DFT results

| Formula | Symmetry | Case | Method | Remark | Result |
|---|---|---|---|---|---|
| Sb₂SSeTe | R3m | biaxially strained by +1.5% in the (0001) plane, cell otherwise fixed | PBE+D3 | - | hole effective mass (harmonic mean over directions) 0.237 m_0; strain energy 4.328 meV atom⁻¹; average in-plane stress (tensile positive) 1.588 GPa |
| CsSrBr₃ | Pnma | uniaxial ε_[010] = -2.25%, ε⊥ = 0 | PET-OMAD-S (machine-learned potential) | - | strain energy 2.083 meV atom⁻¹; tension-positive uniaxial stress -0.762 GPa |
| PbRu₂SnO₆ | P4/mmm | - | MACE-MPA-0 (machine-learned potential) | - | ΔEf -1.0 eV/atom |
| Ge2NI | Pmn21 | - | rev-vdW-DF2 | - | ΔEf -0.1 eV/atom |
| NaCoFeF₆ | P4₂nm | - | r²SCAN | - | net magnetization 0.2 μ_B/atom |
| Rb₂PdF₆ | Fm3̄m | (001) biaxial strain, ε = -3% | GGA-PBEsol | - | calculated smallest direct gap 2.153 eV |
| PtNi₃Si₄ | R3 | uniaxial ε_[0001] = +2.4%, ε⊥ = 0 | LDA | - | average DOS within approximately ±0.2 eV of the Fermi level 0.388 states/eV per atom |
| MnCdPI | P3m1 | on the lattice of MnNiPI | GGA-PBEsol | - | net magnetization 0.8 μ_B/atom |
| Ti₂RuFeO₆ | R3 | uniaxial ε_[112̄0] = -2.25%, ε⊥ = 0 | GGA-PBEsol | - | mean NN distance 1.918 Å; shortest Ru–neighbor distance in the first coordination shell 2.010 Å; longest Ru–X distance (X = first-shell neighbor) 2.079 Å |
| ordered PbZr₀.₅Ti₀.₅O₃ | P4mm | - | HSE03 | - | calculated smallest direct gap 3.707 eV |
| TaWN₂ | P3m1 | - | WC | - | average DOS within approximately ±0.2 eV of the Fermi level 0.755 states/eV per atom; average electron speed at the Fermi level 2.764 10⁵ m/s |
| NaCa₂Ta₃O₁₀ | P4/mmm | - | optB86b-vdW | - | calculated bandgap 2.2 eV |
| vacancy-ordered double perovskite Cs₂PbCl₆ | - | P = 1.5 GPa | GGA-PBE | doubtful | εs 6 |
| KBiRu₂O₆ | Imm2 | uniaxial strain ε = -3% along [001] | r²SCAN | - | longest K–X distance (X = first-shell neighbor) 2.636 Å; ⟨ε⊥⟩ 1.121 % |
| ScOH | Fddd | - | HSE | - | calculated bandgap 2.9 eV |
| GeSi₂O₆ | C222 | - | r²SCAN | doubtful: it includes the strain energy of another functional's geometry | ΔEf -2.6 eV/atom |